With one-shot HSE06 on r2SCAN+rVV10 orbitals and geometries, we obtain for a free-standing (-111) film of 6 cation layers cut from monoclinic (P21/c) Hf0.5Zr0.5O2 (Hf and Zr in alternate planes, bare, doped with 1 N for O and 1 F for O per 44 Å² cell, dopants in the outermost cation layer) (remark: the same calculation in r2SCAN+rVV10 missed its lab check) a ΔE_seg referenced to the centre of the slab (negative favours segregation) of -0.699 eV per N.